Calculated properties

Compound & System & Functional & Average bond length for the stretching mode [Å] \\
\hline
α-cristobalite SiO2(101) with 4.9 single silanols per nm² & band of the Hf-O stretch of OH bonded to Hf (mixed with the motion of the slab's own bonds; the highest in wavenumber of 3 such; one mode per cell) at the reacting site before the step Hf-O-H* + TiCl4 → Hf-O-TiCl3* + HCl (earlier: HfCl4 binds at O-H and loses Cl as HCl, then H2O replaces the grafted group's Cl with OH, releasing HCl (three times)), 1.6 nm² cell & rev-vdW-DF2 & 1.925 \\